First-principles data

Ca$_4$O$_5$Sr (C2/m), -0.8% isotropic strain within the (001) plane; r²SCAN+D4; ⟨ε$_∞$⟩: 3.534; mean long-wavelength refractive index: 1.880
GaAl6Sb4As3 (R3m); SCAN (remark: doubtful: it includes the strain energy of another functional's geometry); heat of formation: -0.3 eV atom⁻¹
SrInCuS3 (Cmcm); PET-OMAD-S (machine-learned potential); shear modulus (VRH average): 16.68 GPa; E$_{Hill}$: 45.55 GPa; VRH Poisson's ratio: 0.365; longitudinal wave velocity of the polycrystalline aggregate: 3.976 km/s; transverse wave speed c$_T$ in a polycrystalline solid: 1.832 km/s; elastic-constant Debye temperature T$_D$: 225.7 K
TaInS2 (P-6m2); HSEsol; V/N: 20 Å3/atom
CTe$_2$ (Pa$\bar{3}$); PBEsol+D3(BJ) (remark: without LO-TO splitting); top zone-centre optical mode: 1067 1/cm
Ge$_2$NbW$_2$Zr (P4mm); PET-OMAD-S (machine-learned potential); heat of formation: -0.4 eV atom⁻¹
GaTaTiZn (I$\bar{4}$m2); r²SCAN+SOC; N(E) within ~0.2 eV of E$_F$: 0.545 states/eV per atom; mean carrier speed at the Fermi energy: 4.452 10⁵ m/s
B$_2$Ni$_2$Zr (I4/mmm); HSE12s; N(E) within ~0.4 eV of E$_F$: 0.365 states/eV per atom
HgKPSr (F$\bar{4}$3m); GGA-PBEsol; heat of formation: -0.5 eV atom⁻¹
O$_8$SbScV$_2$ (P2); WC; computed minimum direct band gap: 2.444 eV
GeMgO$_6$Sc$_2$ (R3); MGGAC; computed minimum direct band gap: 5.566 eV
Au$_2$InSn (Fm$\bar{3}$m); HSE; N(E) within ~0.2 eV of E$_F$: 0.391 states/eV per atom; mean carrier speed at the Fermi energy: 14.68 10⁵ m/s